DFT results

At the PBEsol+D3(BJ) level, AlH6Lu [#225] (remark: doubtful) shows a harmonic average of the effective mass of holes over crystal directions of 0.615 m_e.

According to N12, CdGeBr4 [C2/m] (remark: doubtful) has a harmonic average of the effective mass of holes over crystal directions of 1.399 m_e.

According to r²SCAN, pyrochlore Lu2Zr2O7 [Fd-3m] has a harmonic average of the effective mass of holes over crystal directions of 1.243 m_e and a median ħω of optical transitions of 8.934 eV.

At the r²SCAN level, S2TeZn3 [#186] shows a harmonic average of the effective mass of holes over crystal directions of 0.333 m_e.